Simulation summary

HSE06-D3//r2SCAN+rVV10 predicts that adsorbed NH2 on amorphous HfO2 at an OH coverage of 6.7 groups per nm² (coverage 0.84 per nm², reacted: NH3 (with H from the surface, on Hf)) (remark: not checked against measurements; one small patch, and a learned potential made the glass; other products may be lower) has an energy of reactive adsorption from the gas phase, negative for exothermic adsorption of -0.98 eV.
ωB97M(2) with measured sublimation enthalpies and rev-vdW-DF2's formation energy of the solid gives the reaction 4 Al(CH3)3(g) + RhCl3(g) → RhAl(s) + 3 Al(CH3)2Cl(g) + 6 CH3(g) (remark: the same calculation in ωB97M-V missed its lab check) a 298 K reaction enthalpy of 1.39 eV.
PBEsol + Boltzmann transport with a constant mean free path gives CdI2-type HfTe2 (cell and coordinates from the r²SCAN meta-GGA) (remark: not checked against measurements; without dispersion, so weakly bound layers or chains may lie too far apart; it has a gap, or nearly one, in some functional, so may be no metal; the lattice has imaginary phonons at 295 K in one or more functionals) an orbital magnetoresistance with the field perpendicular to the current (three-axis average, field × mean free path = 100 T nm) of 2.0 %, an orbital magnetoresistance with the field perpendicular to the current (three-axis average, field × mean free path = 1000 T nm) of 88 %, a longitudinal orbital magnetoresistance Δρ/ρ at Bℓ = 100 T nm, averaged over three axes of 0.78 % and a longitudinal orbital magnetoresistance Δρ/ρ at Bℓ = 1000 T nm, averaged over three axes of 16 %.
r2SCAN + T-matrix and Boltzmann transport predicts that I on C's site in 3C-SiC in F-43m (charge +3, no free-carrier scattering, 1e20 defects/cm³) (remark: this method missed its lab check on dopants that give free carriers; the defect's scattering is probably a little low; may not be converged in the phonon mesh) has a reduction in lattice thermal conductivity at 300 K of 66 % and an increase in thermal resistivity at 300 K of 3.8 m K/kW.
DD-r2SCAN gives the O(P)-O(P) complex in zinc blende InP in F-43m, #216 (minimum-energy configuration at every charge state) a lowest principal value of the force dipole tensor at defect charge q = 0 (positive when it dilates the crystal) of -21.3 eV, an intermediate eigenvalue of the elastic dipole tensor in charge state 0 (positive for lattice expansion) of -16.5 eV and an elastic dipole tensor, max. principal value (q = 0, > 0 for expansion) of -9.5 eV.
scalar-relativistic LDA predicts that the aluminum–thallium neutral-atom pair in isolation (CM-frame energies, classical scattering off the repulsive wall of the lowest electronic state found) (remark: not checked against measurements) has a MTCS at 100 eV of 4.09 Å², a MTCS at 300 eV of 2.53 Å², a MTCS at 1000 eV of 1.31 Å² and a MTCS at 3000 eV of 0.657 Å².
r2SCAN+rVV10 gives the reaction 1/2 Cl2(g) → Cl(surface) on NiAl(110) + 17.3 Cl/nm² (adsorbed on the bare surface) (0.92 nm² slab cell) (remark: this method missed its lab check; a rebuilt layer, which a real surface needn't reach) a mean reaction energy between zero coverage and this coverage of -1.99 eV and a ΔE_r averaged over the coverage interval starting at 13.0 nm⁻² and ending at this coverage of -1.75 eV.
LAK on r2SCAN geometries predicts that an O atom (bonded to 2 In, 1 Ga and 1 Zn; 1.93 Å from the defect) at interstitial H (charge -1; as a hydroxyl; nearest metals Zn at 2.3 Å, In at 2.6 Å, In at 2.7 Å, In at 2.8 Å and Ga at 2.9 Å) in amorphous InGaZnO4 of low density (4.75 g/cm³) (remark: such values missed their lab check; a learned potential made the glass; metals trap two of the electrons, and in HSE06 such forms are almost never as stable as charge +1; includes a lasting rearrangement of the glass) has a ¹⁷O NMR quadrupolar coupling parameter C_Q of 2.41 MHz.